{"formula": "NH₂-terminated α-cristobalite SiO₂(101) at 4.9 NH₂ nm⁻²", "case": "etch step (*O)3Si(NH2) + HCl(g) → (*O)2SiCl(NH2) + *OH (HCl breaking the Si-O back bond), in-plane cell area of 1.63 nm²", "xc": "transition-state theory on rev-vdW-DF2//r²SCAN+rVV10", "remark": "r2SCAN+rVV10 missed its lab check on barriers; a higher saddle may lie on the way; the surface is metastable, as it has a lower form", "log10 of the rate of crossing the barrier in s⁻¹ (from the gas at 1 Torr, per free site, 25 °C)": -17.9, "log10 of the rate of crossing the barrier in s⁻¹ (from the gas at 1 Torr, per free site, 250 °C)": -9.4, "log10 of the rate of crossing the barrier in s⁻¹ (from the gas at 1 Torr, per free site, 600 °C)": -4.8}